DFT results

[DFT (r2SCAN)] BaNa2GeSSe3 (Cm), (001) biaxial strain, ε = +2%: m_h* (harmonic average over directions) = 1.107 mₑ, elastic strain energy = 3.513 meV per atom, mean in-plane stress (negative in compression) = 1.088 GPa
[DFT (PBEsol)] CsAlAsH (P3m1), (0001) biaxial strain, ε = +2.4%: m_h* (harmonic average over directions) = 1.698 mₑ, elastic strain energy = 7.358 meV per atom, mean in-plane stress (negative in compression) = 1.979 GPa
[DFT (r2SCAN)] YS2 (P21/c): m_h* (harmonic average over directions) = 0.348 mₑ, Hill shear modulus = 47.66 GPa, Young's modulus (Voigt–Reuss–Hill average) = 120.4 GPa, Hill-averaged Poisson ratio = 0.263, isotropic aggregate V_P = 5.950 km s⁻¹
[TM] Ba10N4SeS3 (P1): m_h* (harmonic average over directions) = 3.233 mₑ
[DFT (PBEsol)] Mg4CdZnS6 (P2/m): m_h* (harmonic average over directions) = 0.743 mₑ, Hill shear modulus = 47.58 GPa, Young's modulus (Voigt–Reuss–Hill average) = 119.6 GPa, Hill-averaged Poisson ratio = 0.256, isotropic aggregate V_P = 6.280 km s⁻¹
[HLE16] C20H18 (C2), (001) biaxial strain, ε = +2.4%: m_h* (harmonic average over directions) = 5.135 mₑ
[OFR2] C8H8N2O2 (C2/c) (remark: doubtful): m_h* (harmonic average over directions) = 3.826 mₑ
[r2SCAN+D3(BJ)-ATM] C2H6Hg (P21/c), +2.25% shear strain between [001] and [010] (remark: doubtful): m_h* (harmonic average over directions) = 1.378 mₑ
[DFT (PBEsol)] ordered Ga0.2Al0.8N (I4/m): m_h* (harmonic average over directions) = 0.584 mₑ, Hill shear modulus = 207.2 GPa, Young's modulus (Voigt–Reuss–Hill average) = 490.0 GPa, C11 = 483.1 GPa, C12 = 114.9 GPa
[r2SCAN+SOC] NiPtO4 (P-3m1), under uniaxial strain of -2% in the [0001] direction: m_h* (harmonic average over directions) = 2.574 mₑ
[DFT (r2SCAN)] Tl2ZnF4 (I4/mmm): m_h* (harmonic average over directions) = 1.651 mₑ, median energy of optical excitations = 7.785 eV
[DFT (PBEsol)] NaScO2 (R-3m), on the lattice of NaYbO2 (remark: doubtful): m_h* (harmonic average over directions) = 2.169 mₑ
[DFT (r2SCAN)] MgK2SiSe4 (I-42m): m_h* (harmonic average over directions) = 1.277 mₑ
[DFT-LDA] KGaSe2 (I-42d): m_h* (harmonic average over directions) = 0.469 mₑ
[DFT-LDA] POF (P21) (remark: doubtful): m_h* (harmonic average over directions) = 0.936 mₑ
[DFT (r2SCAN)] BaAlCuTe2Se (Cmc21): m_h* (harmonic average over directions) = 0.779 mₑ